t-ZrO2, [100]–[001] shear strain: +4.5% by HSE06 -> computed smallest direct gap 5.796 eV; vs lab value: ZrO2 (tetragonal, P42/nmc): smallest direct gap = 5.87 eV (film, nanostructure, 5 nm layers in Al2O3 nanolaminate, Al2O3 absorption subtracted, optical transmission and reflection)
ordered Mg0.5Zn0.5Se (P-4m2), (001) biaxial strain, ε = +0.75% by r²SCAN -> strain normal to the (001) plane -0.907 %
BeZn3Te4 (P-4m2) by MACE-MPA-0+D3(BJ) (machine-learned potential) -> volume 26.9 Å³/atom
TiGeO4 (Pmma), (2+2) SL by evGW0@r2SCAN -> computed band gap 4.64 eV